Relaxed structures from a DFT study of La on Zr's site next to interstitial H in ZrSiO4 (I41/amd)

They can include metastable forms, forms that only their symmetry keeps from distorting, and reference structures, such as a clean host or a free molecule. Many lattices were held, and may come from another functional. Learned potentials proposed many of the starting structures, and made any amorphous part.

A supercell with the defect (1 H, 1 La, 64 O, 16 Si and 15 Zr atoms), relaxed in r2SCAN:
97
Lattice="6.6228 6.6228 5.988 -6.6228 -6.6228 5.988 6.6228 -6.6228 -5.988" pbc="T T T"
O 6.598 -6.166 -4.842
Si 6.626 -4.959 -3.752
O 7.834 -4.998 -2.672
O 5.393 -4.929 -2.703
Zr 3.306 -4.966 -2.219
O 3.305 -9.502 -1.826
O 3.318 -7.067 -1.817
O 9.902 -2.964 -1.79
O 3.308 -2.862 -1.789
O 6.635 -2.875 -1.179
Zr 6.629 -4.966 -0.76
Si 3.319 -8.287 -0.75
Si 9.933 -1.751 -0.726
Si 3.312 -1.636 -0.735
O 2.076 -4.98 -0.377
O 4.538 -4.963 -0.379
O 2.091 -8.311 0.309
O 4.543 -8.325 0.309
O 8.713 -1.671 0.341
O 11.151 -1.708 0.345
O 2.077 -1.587 0.312
O 4.536 -1.612 0.321
Si 3.308 -4.968 0.677
Zr 0.038 -8.263 0.753
Zr -0.003 -1.66 0.753
Zr 6.616 -1.656 0.751
O 0.086 -10.356 1.175
O -0.05 -6.185 1.15
O 6.623 -6.187 1.17
O 6.644 -3.752 1.174
O -0.009 -3.746 1.154
O 6.567 0.423 1.184
O 3.32 -6.259 1.641
O 3.3 -3.674 1.637
O 3.326 0.439 1.823
O 9.986 0.423 1.837
Zr 3.321 -8.288 2.242
Si -0.088 -4.964 2.217
Si 6.704 -4.973 2.239
Zr 3.307 -1.642 2.234
Si 6.606 1.649 2.241
Zr 9.931 -1.681 2.257
O -1.216 -8.289 2.662
O 1.223 -8.252 2.67
O -1.221 -1.669 2.676
O 5.398 -1.681 2.674
O 7.838 -1.652 2.679
O 1.208 -1.615 2.655
O 1.043 -4.988 3.342
O 7.95 -4.999 3.281
O -1.31 -4.948 3.272
O 7.83 1.612 3.304
O 5.398 1.671 3.323
O 5.597 -4.962 3.404
Si 0 -8.276 3.741
Zr -3.286 -4.963 3.737
La 3.298 -4.969 3.704
Si 0.002 -1.653 3.743
Si 6.615 -1.67 3.745
Zr 3.305 1.66 3.739
O 3.24 -2.705 4.127
O 3.369 -7.217 4.158
O -3.299 -7.052 4.163
O 3.36 -0.334 4.23
O -0.021 -7.064 4.819
O 0.02 -2.87 4.817
O 6.643 -2.89 4.822
O 6.593 -0.455 4.822
O -0.012 -0.434 4.812
O 6.628 3.75 4.81
Zr -0.029 -4.971 5.234
Zr 6.762 -4.984 5.228
Zr 6.605 1.655 5.215
Si 3.292 -1.571 5.254
O -4.49 -4.982 5.666
O -2.079 -4.957 5.668
O 2.078 1.646 5.68
O 4.535 1.685 5.672
O 2.008 -5.021 5.805
O 4.556 -4.602 5.933
H 4.669 -3.616 6.033
O 4.528 -1.82 6.302
O 2.093 -1.594 6.34
Si -3.279 -4.966 6.749
Zr -0.005 -1.657 6.737
Si 3.311 1.655 6.73
Si 3.18 -4.94 6.865
O -0.011 -3.744 7.171
O -3.312 -3.743 7.802
O 3.353 0.417 7.776
O 3.294 2.871 7.802
O 3.172 -3.722 7.906
Zr 3.297 -1.632 8.274
O -1.217 -1.674 8.648
O 1.215 -1.624 8.677
Si -0.012 -1.653 9.733
O -0.031 -0.437 10.813

A supercell with the defect (1 H, 1 La, 64 O, 16 Si and 15 Zr atoms), relaxed in HSE06:
97
Lattice="6.6228 6.6228 5.988 -6.6228 -6.6228 5.988 6.6228 -6.6228 -5.988" pbc="T T T"
O 6.607 -6.163 -4.847
Si 6.625 -4.958 -3.753
O 7.83 -4.99 -2.669
O 5.397 -4.935 -2.699
Zr 3.304 -4.967 -2.214
O 3.31 -9.5 -1.83
O 3.315 -7.072 -1.819
O 9.912 -2.964 -1.792
O 3.311 -2.858 -1.793
O 6.63 -2.872 -1.174
Zr 6.63 -4.965 -0.761
Si 3.321 -8.289 -0.749
Si 9.932 -1.751 -0.727
Si 3.311 -1.635 -0.735
O 2.079 -4.975 -0.382
O 4.535 -4.965 -0.384
O 2.095 -8.315 0.313
O 4.541 -8.323 0.314
O 8.715 -1.678 0.345
O 11.147 -1.697 0.348
O 2.081 -1.592 0.317
O 4.533 -1.609 0.325
Si 3.308 -4.967 0.677
Zr 0.041 -8.262 0.752
Zr -0.004 -1.66 0.753
Zr 6.615 -1.656 0.751
O -0.043 -6.182 1.146
O -0.017 -3.749 1.148
O 0.079 -10.358 1.168
O 6.63 -6.184 1.166
O 6.64 -3.755 1.171
O 6.571 0.426 1.179
O 3.315 -6.256 1.645
O 3.303 -3.677 1.642
O 3.323 0.443 1.825
O 9.97 0.427 1.848
Zr 3.322 -8.289 2.241
Si -0.089 -4.965 2.216
Si 6.706 -4.973 2.24
Zr 3.307 -1.641 2.231
Si 6.605 1.649 2.24
Zr 9.93 -1.682 2.258
O -1.212 -8.284 2.658
O 1.22 -8.259 2.665
O -1.218 -1.665 2.671
O 5.402 -1.674 2.668
O 7.835 -1.656 2.675
O 1.205 -1.623 2.651
O -1.31 -4.957 3.273
O 1.038 -4.979 3.347
O 7.951 -4.991 3.285
O 7.825 1.619 3.309
O 5.4 1.666 3.326
O 5.603 -4.97 3.41
Si 0 -8.276 3.741
Zr -3.284 -4.964 3.734
La 3.297 -4.968 3.703
Si 0.001 -1.653 3.743
Si 6.615 -1.669 3.744
Zr 3.304 1.66 3.74
O 3.256 -2.7 4.12
O 3.357 -7.222 4.15
O -3.303 -7.054 4.16
O 3.35 -0.334 4.226
O -0.016 -7.066 4.822
O 0.013 -2.867 4.821
O 6.64 -2.887 4.824
O 6.598 -0.457 4.824
O -0.008 -0.436 4.816
O 6.623 3.754 4.814
Zr -0.031 -4.971 5.234
Zr 6.771 -4.983 5.226
Zr 6.602 1.656 5.213
Si 3.295 -1.57 5.253
O -4.485 -4.977 5.661
O -2.081 -4.96 5.664
O 2.081 1.653 5.675
O 4.532 1.676 5.669
O 2.008 -5.014 5.803
O 4.548 -4.609 5.934
H 4.668 -3.632 6.039
O 4.527 -1.809 6.307
O 2.096 -1.602 6.341
Si -3.277 -4.965 6.749
Zr -0.004 -1.658 6.737
Si 3.31 1.655 6.729
Si 3.172 -4.939 6.87
O -0.017 -3.747 7.167
O -3.308 -3.745 7.805
O 3.344 0.42 7.78
O 3.301 2.869 7.804
O 3.177 -3.725 7.913
Zr 3.298 -1.632 8.275
O -1.214 -1.667 8.646
O 1.212 -1.629 8.671
Si -0.01 -1.652 9.733
O -0.02 -0.439 10.817

A supercell with the defect (1 H, 1 La, 64 O, 16 Si and 15 Zr atoms), relaxed in PBEsol:
97
Lattice="6.6228 6.6228 5.988 -6.6228 -6.6228 5.988 6.6228 -6.6228 -5.988" pbc="T T T"
O 6.589 -6.167 -4.853
Si 6.627 -4.958 -3.749
O 7.838 -5.004 -2.658
O 5.392 -4.925 -2.69
Zr 3.306 -4.968 -2.221
O 3.303 -9.505 -1.837
O 3.32 -7.065 -1.829
O 9.899 -2.965 -1.803
O 3.307 -2.866 -1.799
O 6.634 -2.878 -1.169
Si 3.321 -8.287 -0.75
Zr 6.629 -4.966 -0.759
Si 9.932 -1.75 -0.727
Si 3.311 -1.636 -0.735
O 2.073 -4.983 -0.385
O 4.541 -4.964 -0.388
O 2.09 -8.308 0.321
O 4.547 -8.328 0.32
O 2.073 -1.585 0.322
O 4.539 -1.613 0.333
O 8.709 -1.669 0.351
O 11.152 -1.71 0.356
Si 3.309 -4.969 0.679
Zr 0.042 -8.265 0.751
Zr -0.004 -1.658 0.753
Zr 6.615 -1.656 0.751
O -0.054 -6.189 1.139
O -0.004 -3.744 1.144
O 0.1 -10.352 1.168
O 6.617 -6.19 1.16
O 6.645 -3.749 1.163
O 6.564 0.42 1.172
O 3.299 -3.67 1.647
O 3.321 -6.264 1.653
O 3.326 0.436 1.836
O 9.998 0.422 1.845
Zr 3.32 -8.288 2.242
Si -0.087 -4.965 2.218
Si 6.703 -4.973 2.241
Zr 3.305 -1.643 2.232
Si 6.608 1.649 2.24
Zr 9.931 -1.68 2.255
O -1.219 -8.291 2.645
O 1.208 -1.606 2.641
O 1.225 -8.25 2.659
O -1.224 -1.672 2.665
O 5.394 -1.686 2.664
O 7.841 -1.646 2.666
O 7.952 -5.005 3.292
O -1.309 -4.945 3.287
O 7.833 1.607 3.317
O 5.397 1.676 3.333
O 1.051 -4.993 3.353
O 5.592 -4.956 3.417
Si -0.002 -8.276 3.74
Zr -3.287 -4.965 3.74
La 3.301 -4.969 3.706
Si 0.002 -1.653 3.743
Si 6.616 -1.669 3.744
Zr 3.307 1.658 3.74
O 3.372 -7.213 4.146
O 3.212 -2.711 4.107
O -3.297 -7.051 4.152
O 3.378 -0.335 4.223
O -0.026 -7.062 4.829
O 0.025 -2.873 4.828
O 6.657 -2.891 4.832
O 6.587 -0.453 4.834
O -0.013 -0.432 4.825
O 6.63 3.749 4.823
Zr -0.026 -4.972 5.235
Zr 6.754 -4.979 5.234
Si 3.289 -1.58 5.25
Zr 6.606 1.656 5.216
O -4.493 -4.985 5.655
O -2.076 -4.957 5.658
O 2.077 1.642 5.669
O 4.539 1.69 5.661
O 2.009 -5.031 5.793
O 4.56 -4.566 5.924
H 4.658 -3.551 6.044
O 4.532 -1.875 6.299
O 2.094 -1.589 6.354
Si -3.28 -4.967 6.75
Zr -0.005 -1.657 6.738
Si 3.312 1.653 6.73
Si 3.189 -4.937 6.86
O -0.005 -3.741 7.159
O -3.314 -3.741 7.813
O 3.363 0.408 7.783
O 3.292 2.872 7.814
O 3.161 -3.721 7.919
Zr 3.295 -1.638 8.275
O -1.22 -1.676 8.637
O 1.216 -1.62 8.667
Si -0.014 -1.651 9.734
O -0.037 -0.432 10.826

A supercell with the defect (1 H, 1 La, 64 O, 16 Si and 15 Zr atoms), relaxed in RPBE:
97
Lattice="6.6228 6.6228 5.988 -6.6228 -6.6228 5.988 6.6228 -6.6228 -5.988" pbc="T T T"
O 6.576 -6.171 -4.845
Si 6.626 -4.958 -3.75
O 7.84 -5.017 -2.667
O 5.387 -4.912 -2.7
Zr 3.306 -4.968 -2.219
O 3.291 -9.509 -1.826
O 3.327 -7.061 -1.82
O 9.879 -2.963 -1.796
O 3.299 -2.871 -1.79
O 6.644 -2.882 -1.178
Zr 6.628 -4.967 -0.76
Si 3.32 -8.287 -0.75
Si 9.932 -1.746 -0.726
Si 3.311 -1.636 -0.735
O 2.068 -4.992 -0.375
O 4.544 -4.955 -0.378
O 2.087 -8.297 0.313
O 4.552 -8.337 0.309
O 8.705 -1.653 0.342
O 11.156 -1.724 0.349
O 2.068 -1.572 0.31
O 4.541 -1.621 0.324
Si 3.308 -4.967 0.681
Zr 0.041 -8.264 0.752
Zr -0.006 -1.659 0.754
Zr 6.614 -1.657 0.751
O -0.066 -6.192 1.146
O 0.113 -10.348 1.177
O 6.603 -6.194 1.169
O 0.012 -3.74 1.153
O 6.651 -3.746 1.172
O 6.552 0.415 1.182
O 3.333 -6.264 1.649
O 3.287 -3.667 1.641
O 3.335 0.434 1.828
O 10.014 0.415 1.835
Zr 3.322 -8.285 2.244
Si -0.084 -4.965 2.217
Si 6.701 -4.974 2.241
Zr 3.303 -1.642 2.233
Si 6.608 1.649 2.24
Zr 9.93 -1.682 2.257
O 1.21 -1.594 2.649
O -1.221 -8.303 2.655
O 1.23 -8.234 2.67
O -1.229 -1.683 2.676
O 5.388 -1.7 2.675
O 7.843 -1.638 2.675
O 1.057 -5.014 3.343
O 7.954 -5.021 3.283
O -1.309 -4.926 3.277
O 7.837 1.593 3.307
O 5.393 1.688 3.323
O 5.586 -4.945 3.41
Si -0.001 -8.276 3.74
Zr -3.285 -4.965 3.738
La 3.302 -4.966 3.705
Si 0.002 -1.653 3.743
Si 6.615 -1.67 3.744
Zr 3.305 1.661 3.739
O 3.197 -2.713 4.121
O 3.395 -7.203 4.158
O -3.284 -7.048 4.159
O 3.393 -0.33 4.23
O -0.038 -7.059 4.822
O 0.039 -2.879 4.818
O 6.665 -2.896 4.824
O -0.024 -0.429 4.816
O 6.577 -0.449 4.824
O 6.641 3.744 4.813
Zr -0.025 -4.973 5.233
Zr 6.757 -4.983 5.232
Zr 6.605 1.655 5.214
Si 3.29 -1.574 5.252
O -4.495 -4.997 5.663
O -2.072 -4.946 5.666
O 2.072 1.631 5.679
O 4.542 1.708 5.669
O 2.009 -5.049 5.797
O 4.564 -4.575 5.93
H 4.655 -3.575 6.038
O 4.535 -1.861 6.295
O 2.089 -1.576 6.346
Zr -0.004 -1.658 6.738
Si 3.312 1.654 6.73
Si -3.279 -4.965 6.75
Si 3.185 -4.943 6.861
O 0.007 -3.738 7.167
O -3.324 -3.735 7.804
O 3.378 0.406 7.773
O 3.278 2.876 7.806
O 3.147 -3.72 7.907
Zr 3.297 -1.636 8.275
O -1.222 -1.689 8.644
O 1.221 -1.608 8.678
Si -0.014 -1.652 9.734
O -0.054 -0.429 10.817
